Calculated properties

crystal	space group	functional	volume [Å³ per atom]
BaSiP2	C2/c	r2SCAN+rVV10	25
La2CuSb4	P-4m2	r2SCAN+rVV10	28